{"formula": "SiO2(101) (α-cristobalite, 4.9 single silanols/nm²)", "case": "band of the skeletal bend at CH bonded to two C and Hf (the lower in wavenumber of 2 such; 4 modes per cell) at the reacting site before the step O-Hf(C5H5)2Cl* + H2O → O-Hf(C5H5)2(OH)* + HCl (earlier: HfCp2Cl2 binds at O-H and loses Cl as HCl), 1.6 nm² per periodic cell", "xc": "rev-vdW-DF2", "remark": "not checked against measurements", "infrared intensity (per cell, field normal to the surface) [km/mol]": 0.6}
{"formula": "bare Co(0001)", "case": "band of the antisymmetric Co-O stretch of O bonded to three Co and Mo (one mode per cell) at the reacting site after the step MoOCl4 → MoOCl3* + Cl*, 0.8 nm² cell", "xc": "rev-vdW-DF2", "remark": "not checked against measurements; the product may have lower forms", "infrared intensity (per cell, field normal to the surface) [km/mol]": 0.0}
{"formula": "adsorbate-free Ir(111)", "case": "band of the umbrella of CH3 bonded to Si (3 modes per cell) at the reacting site before the step Cl* + SiMe3* → SiMe3Cl (earlier: SiMe3Cl dissociates at its bond to Cl), 1.0 nm² per periodic cell", "xc": "rev-vdW-DF2", "remark": "not checked against measurements", "infrared intensity (per cell, field normal to the surface) [km/mol]": 2.6}
{"formula": "InGaZnO4 (amorphous, surface OH: 6.9 nm⁻²)", "case": "band of the Ga-O stretch of O bonded to Ga and W (mixed with the W-O stretch of O bonded to Ga and W; one mode per cell) at the reacting site after the step O-H* + O-WF5* → (O)2WF4* + HF (earlier: WF6 binds at O-H and loses F as HF), 1.2 nm² per periodic cell", "xc": "r²SCAN+rVV10", "remark": "not checked against measurements; one small patch, and a learned potential made the glass; the product may have lower forms", "infrared intensity (per cell, field normal to the surface) [km/mol]": 11}
{"formula": "β-Si3N4(0001) with 6.0 NH2 and 6.0 NH per nm²", "case": "band of the free N-H stretch of hydrogen-bonded NH2 bonded to Si (the lower in wavenumber of 2 such; one mode per cell) at the reacting site after the step N-HfCl(NH2)2* + NH3 → N-Hf(NH2)3* + HCl (earlier: HfCl4 binds at N-H and loses Cl as HCl, then NH3 replaces the grafted group's Cl with NH2, releasing HCl (twice)), 1.5 nm² cell", "xc": "rev-vdW-DF2", "remark": "not checked against measurements; the product may have lower forms", "infrared intensity (per cell, field normal to the surface) [km/mol]": 0.2}
{"formula": "adsorbate-free Si(100) with tilted dimers in a p(2×2) arrangement", "case": "band of the symmetric Hf-Cl stretch of Cl bonded to Hf (one mode per cell) at the reacting site after the step HfCl3* → HfCl2* + Cl* (earlier: HfCl4 dissociates at its bond to Cl), 1.2 nm² per periodic cell", "xc": "rev-vdW-DF2", "remark": "not checked against measurements; the product may have lower forms", "infrared intensity (per cell, field normal to the surface) [km/mol]": 7.4}
{"formula": "bare InAs(110)", "case": "band of the antisymmetric N-C stretch of CH3 bonded to N (one mode per cell) at the reacting site after the step SiMe3(NMe2) → SiMe3* + NMe2*, 1.6 nm² cell", "xc": "rev-vdW-DF2", "remark": "not checked against measurements; the product may have lower forms", "infrared intensity (per cell, field normal to the surface) [km/mol]": 0.7}
{"formula": "hydroxylated monoclinic HfO2(-111) with terminal and bridging OH densities of 2.3 and 2.3 nm⁻² respectively", "case": "band of the symmetric C-H stretch of CH3 bonded to In (2 modes per cell) at the reacting site after the step O-H* + InMe3 → O-InMe2* + CH4, 1.3 nm² per periodic cell", "xc": "DFT (PBEsol)", "remark": "not checked against measurements; another conformer than in r2SCAN+rVV10; noisy force constants; the product may have lower forms", "infrared intensity (per cell, field normal to the surface) [km/mol]": 5.6}
{"formula": "Al2O3(0001) (α phase, bare surface)", "case": "band of the antisymmetric Al-O stretch of O bonded to three Al and Mo (the higher in wavenumber of 2 such; one mode per cell) at the reacting site after the step MoF6 → MoF5* + F*, 1.4 nm² per periodic cell", "xc": "DFT (PBEsol)", "remark": "not checked against measurements; the product may have lower forms", "infrared intensity (per cell, field normal to the surface) [km/mol]": 3.1}
{"formula": "otherwise adsorbate-free Ge(001)(2×1)", "case": "band of the bend of GeH bonded to three Ge (2 modes per cell) at the reacting site before the step I* + H* → HI(g) (at facing atoms of two dimer rows (Ge-I and Ge-H)), 2.6 nm² per periodic cell", "xc": "rev-vdW-DF2", "remark": "not checked against measurements", "infrared intensity (per cell, field normal to the surface) [km/mol]": 0.1}
{"formula": "Ru(0001) with a (2×2) O adlayer at quarter-monolayer coverage in hcp hollows", "case": "band of the antisymmetric C-H stretch of CH3 bonded to N (the lower in wavenumber of 2 such; 4 modes per cell) at the reacting site after the step Ti(NMe2)4 → Ti(NMe2)3* + NMe2*, 1.0 nm² per periodic cell", "xc": "rev-vdW-DF2", "remark": "not checked against measurements; the product may have lower forms", "infrared intensity (per cell, field normal to the surface) [km/mol]": 10}
{"formula": "adsorbate-free InP(110)", "case": "band of the umbrella of CH3 bonded to N (mixed with the antisymmetric deformation of CH3 bonded to Si; 2 modes per cell) at the reacting site after the step SiMe3(NMe2) → SiMe3* + NMe2*, 1.5 nm² per periodic cell", "xc": "DFT (PBEsol)", "remark": "not checked against measurements; the product may have lower forms; rough, from few k-points", "infrared intensity (per cell, summed over both in-plane directions) [km/mol]": 8.4}
{"formula": "TiN(111), with a full layer of O in the places of the next N, and H on one O in three", "case": "band of the symmetric Ti-O stretch of O bonded to three Ti (mixed with the symmetric Ti-O stretch of OH bonded to three Ti; the higher in wavenumber of 2 such; one mode per cell), 0.9 nm² cell", "xc": "DFT (PBEsol)", "remark": "not checked against measurements; an idealized termination", "infrared intensity (per cell, field normal to the surface) [km/mol]": 86}
{"formula": "Mo(110), with half a layer of O in threefold hollows (2×1)", "case": "band of the rock of NH2 bonded to Mo and N (mixed with the twist of NH2 bonded to Mo and N; bend of NH bonded to two Mo and N; one mode per cell) at the reacting site after the step N2H4 → NHNH2* + H* (N2H4 dissociates at a bond to H), 1.1 nm² cell", "xc": "DFT (PBEsol)", "remark": "not checked against measurements; the product may have lower forms", "infrared intensity (per cell, field normal to the surface) [km/mol]": 0.0}
{"formula": "NH2/H-terminated AlN(10-10) (one NH2 on each surface Al, one H on each surface N)", "case": "band of the N-H stretch of hydrogen-bonded NH bonded to three Al (one mode per cell) at the reacting site before the step N-H* + N-Hf(NH2)3* → (N)2Hf(NH2)2* + NH3 (earlier: HfCl4 binds at N-H and loses Cl as HCl, then NH3 replaces the grafted group's Cl with NH2, releasing HCl (three times)), 0.9 nm² per periodic cell", "xc": "rev-vdW-DF2", "remark": "not checked against measurements", "infrared intensity (per cell, field normal to the surface) [km/mol]": 26}